| Compound | Symmetry | Case | Theory | Ionisation energy by DD-RSH-CAM [eV] | Electron affinity by DD-RSH-CAM [eV] |
|---|---|---|---|---|---|
| rhombohedral Mg3MoO6 | R3 | (11-20) face | DD-RSH-CAM, with the vacuum from r2SCAN+rVV10 | 9.41 | 4.31 |
| hexagonal ScAlCO | P63mc | (10-10) face | DD-RSH-CAM, with the vacuum from r2SCAN+rVV10 | 4.48 | 1.99 |